Simulation summary

crystal & case & functional & remark & result \\
\hline
the aqueous oxidation of the Si-H bond of Si(OH)2F-H by HO2⁻ & 3 further explicit waters, etchant at 1 mol/L, multistep oxidation & ωB97M-V/SMD//B3LYP-D4 & this method missed its lab check; probably too high, as this functional overestimates saddles with a long O-O bond & electronic energy of the second transition state relative to the separated reactants (H-O forms, Si-H breaks and O-O breaks) -12.2 kJ/mol \\
aqueous cleavage of the Zn-O bond of Zn(OH)(H2O)2-OSn(OH)3 (a cluster model of an oxide of In, Ga, Zn or Sn, such as IGZO or ITO) by oxalic acid & 3 further explicit waters, etchant at 1 mol/L, a path on which the metal first binds the new group & ωB97M-V/SMD//B3LYP-D4 & this method missed its lab check; the vibrations don't confirm a saddle; includes the metal's uptake of water; the metal may hold too few waters; forms with a further bridge, which can be much lower, were left out & E_elec of the Zn–O bond-forming transition state TS2 relative to the sum of the isolated reactant energies -178.7 kJ/mol \\
aqueous oxidation of the Si-H bond of Si(OSiH3)3-H (a cluster model of silicon's native oxide) by HO2⁻ & 3 further explicit waters, etchant at 1 mol/L, multistep oxidation & ωB97M-V/SMD//B3LYP-D4 & this method missed its lab check; probably too high, as this functional overestimates saddles with a long O-O bond & electronic energy of the second transition state relative to the separated reactants (H-O forms, Si-H breaks, O-O breaks and H transfer) -2.7 kJ/mol \\
HF-induced Si–C bond rupture in Si(CH₂SiH₃)₂(OH)-CH₂SiH₃ (a molecular model of SiC or SiCO) in aqueous media & 3 further explicit waters, etchant at 1 mol/L, dissociative path & ωB97M-V/SMD//B3LYP-D4 & this method missed its lab check; no saddle was found, so a constrained structure stands in for it & electronic energy of the second transition state (Si–C bond breaking with hydrogen transfer) with respect to the isolated reactants 99.8 kJ/mol; electronic energy of the third transition state relative to the separated reactants (Si-F forms and 3 H transfers) 80.9 kJ/mol \\
breaking of the Si-Ge bond in a cluster model of SiGe, SiH(SiH₃)₂-GeH₃, on reaction with HF in the aqueous phase & 3 further explicit waters, etchant at 1 mol/L, associative path & ωB97M-V/SMD//B3LYP-D4 & this method missed its lab check; no saddle was found, so a constrained structure stands in for it & ΔE_elec of the Si–Ge bond-breaking transition state TS2 vs. separated reactants 68.7 kJ/mol \\
breaking of the Si-Ge bond in a cluster model of SiGe, Si(GeH₃)(OH)₂-GeH₃, on reaction with HF in the aqueous phase & 3 further explicit waters, etchant at 1 mol/L, associative path & ωB97M-V/SMD//B3LYP-D4 & this method missed its lab check; the vibrations don't confirm a saddle & ΔE_elec of the Si–Ge bond-breaking transition state TS2 vs. separated reactants -2.0 kJ/mol \\
the aqueous oxidation of the Si-H bond of Si(AsH2)(SiH3)(OH)-H (a cluster model of silicon with arsenic) by HO2⁻ & 3 further explicit waters, etchant at 1 mol/L, multistep oxidation & ωB97M-V/SMD//B3LYP-D4 & this method missed its lab check; probably too high, as this functional overestimates saddles with a long O-O bond & electronic energy of the second transition state relative to the separated reactants (H-O forms, Si-H breaks and O-O breaks) 5.3 kJ/mol \\
the aqueous cleavage of the Si-Br bond of Si(SiH3)3-Br (a cluster model of silicon after a halogen's etch) by HF & 1 further explicit water, etchant at 1 mol/L, associative path & ωB97M-V/SMD//B3LYP-D4 & this method missed its lab check; no saddle was found, so a constrained structure stands in for it & ΔE_elec of the Si–Br bond-breaking transition state TS2 vs. separated reactants 32.5 kJ/mol \\
the aqueous cleavage of the Si-Si bond of Si(SiH3)2F-SiH3 (a cluster model of silicon) by HF & 3 further explicit waters, etchant at 1 mol/L, associative path & ωB97M-V/SMD//B3LYP-D4 & this method missed its lab check; the vibrations don't confirm a saddle & electronic energy of the second transition state relative to the separated reactants (Si-Si breaks and H transfer) 44.4 kJ/mol \\
wet chemical oxidation of the Ge-Sn bond in GeSn (cluster model Ge(OH)₃-SnH₃) by aqueous H₂O₂ & 3 further explicit waters, etchant at 1 mol/L, multistep oxidation & ωB97M-V/SMD//B3LYP-D4 & this method missed its lab check; probably too high, as this functional overestimates saddles with a long O-O bond & electronic energy of the second transition state relative to the separated reactants (Sn-O forms, Ge-Sn breaks, O-O breaks and 2 H transfers) 72.0 kJ/mol \\